{"formula": "amorphous InGaZnO4 of low density (5.53 g/cm³)", "case": "O atom (bonded to 1 In, 1 Ga and 1 Zn; 3.21 Å from the defect) at interstitial H (charge +1; as a hydroxyl; nearest metals Ga at 2.4 Å, In at 2.7 Å, Ga at 2.8 Å, Zn at 2.9 Å and In at 3.5 Å)", "xc": "LAK on r2SCAN geometries", "remark": "such values missed their lab check; a learned potential made the glass", "C_Q(¹⁷O) [MHz]": 4.14}
{"formula": "amorphous multicomponent oxide with In, Ga and Zn cations in a mole ratio of 1:3:2", "case": "O atom (bonded to 1 In, 1 Ga and 2 Zn at 1.98 to 2.07 Å), defect-free, quenched sample 7", "xc": "LAK on r2SCAN geometries", "remark": "such values missed their lab check; a learned potential made the glass; the sign means little, as η is near 1", "C_Q(¹⁷O) [MHz]": 1.75}
{"formula": "amorphous Ga-Zn-O with Ga:Zn = 1:1", "case": "O atom (bonded to 2 Ga and 1 Zn; 3.00 Å from the defect) at an O vacancy (charge 0; the missing O was bonded to 1 Ga and 3 Zn; nearest metals Zn at 1.5 Å, Ga at 1.7 Å, Zn at 1.8 Å, Zn at 2.5 Å and Ga at 3.3 Å)", "xc": "LAK on r2SCAN geometries", "remark": "such values missed their lab check; a learned potential made the glass", "C_Q(¹⁷O) [MHz]": 4.32}
{"formula": "amorphous In-Ga-O with In:Ga = 1:2", "case": "O atom (bonded to 2 In and 2 Ga; to 2 In and 1 Ga without the defect; 3.79 Å from the defect) at interstitial H (charge -1; as a hydroxyl; nearest metals Ga at 2.3 Å, Ga at 2.5 Å, In at 2.7 Å, Ga at 2.9 Å and In at 3.1 Å)", "xc": "LAK on r2SCAN geometries", "remark": "such values missed their lab check; a learned potential made the glass; metals trap two of the electrons, and in HSE06 such forms are almost never as stable as charge +1", "C_Q(¹⁷O) [MHz]": 1.60}